DFT results

Calculations on an In atom (neighbours O at 2.10, 2.12, 2.14, 2.16, 2.20 and 2.49 Å; nearest metal Ga at 3.34 Å; 2.63 Å from the defect) at interstitial H (charge +1; as a hydroxyl; nearest metals Zn at 2.4 Å, Zn at 2.5 Å, In at 2.6 Å, In at 2.8 Å and Ga at 3.3 Å) in amorphous phase of InGaZnO4 (3 K/ps quench) with r²SCAN ΔSCF (remark: not checked against measurements; a learned potential made the glass; without the cell's charged background, about 0.2 eV higher per unit of positive charge) yield an In 3d chemical shift in binding energy, referenced to the average of all In sites in the defect-free film of 0.16 eV.